When Na2Ga2S3Se (C2, #5) is calculated with PBEsol, the formation energy is -0.94 eV per atom. We ran PET-OMat-S (machine-learned potential) on Mn4Zn3GaPb4 (Amm2, #38) (remark: not the ground state) and found that its formation energy is 0.15 eV per atom. We ran HSE06+D3(BJ) on Na2PtI2Br4 (P-1, #2) and found that its formation energy is -1.12 eV per atom. When Mg3Ir2ZnSi2 (P3m1, #156) is calculated with PET-OMat-S (machine-learned potential), the formation energy is -0.55 eV per atom. When ReFePd (P3m1, #156) is calculated with PET-OMat-S (machine-learned potential) (remark: not the ground state), the formation energy is 0.13 eV per atom. When Zr2AlN (R-3m, #166) is calculated with HSE06, the formation energy is -1.14 eV per atom. We ran PBEsol on Ga4Al2N3P3 (P3m1, #156) and found that its formation energy is -0.46 eV per atom. When Cd2Mg3ZnO6 (P1) is calculated with PBEsol, the formation energy is -1.89 eV per atom. When Pd2SO (Fmmm) is calculated with PBEsol, the formation energy is -0.40 eV per atom. We ran PET-OMat-S (machine-learned potential) on V2Nb3N5 (P-6m2, #187) and found that its formation energy is -1.11 eV per atom. We ran r2SCAN+SOC on InGa2BAs3P (Cm, #8) and found that its formation energy is -0.20 eV per atom. We ran revTPSS on Co4Al5Si3 (P-43m, #215) (remark: doubtful: it includes the strain energy of another functional's geometry) and found that its formation energy is -0.35 eV per atom. We ran r2SCAN+rVV10 on FrLiS (Cmcm) and found that its formation energy is -1.22 eV per atom. When Mo2CSi (Pmm2, #25) is calculated with LDA, the formation energy is -0.07 eV per atom. When FeCoSi4 (I422, #97) is calculated with r2SCAN, the formation energy is -0.11 eV per atom. When AgBi3S6 (P-1, #2) is calculated with PET-OMAD-S (machine-learned potential), the formation energy is -0.22 eV per atom. When Ba2Ca2Sb2O (I4/mmm, #139) is calculated with r2SCAN, the formation energy is -1.90 eV per atom. When W3SnS6Se2 (P3m1, #156) is calculated with SOGGA (remark: doubtful: it includes the strain energy of another functional's geometry), the formation energy is -0.57 eV per atom. When Sc3As2 (R-3m, #166) is calculated with r2SCAN+D3(BJ)+SOC, the formation energy is -1.19 eV per atom. When PoTeSe4 (P2/m, #10) is calculated with r2SCAN+D3(BJ), the formation energy is -0.06 eV per atom. We ran r2SCAN on copper germanium telluride (P31m, #157) and found that its formation energy is -0.06 eV per atom. As measured, Cu2GeTe3 (phase not stated) has a formation enthalpy of -92 kJ/mol (298 K, EMF). We ran MACE-MPA-0+D3(BJ) (machine-learned potential) on Hf2ZrS4Se2 (Cm, #8) and found that its formation energy is -1.58 eV per atom. We ran PBEsol on Pt3S2O2Te2 (Cm, #8) and found that its formation energy is -0.32 eV per atom. When ZnHg3S2Se2 (C2, #5) is calculated with HSE06, the formation energy is -0.43 eV per atom.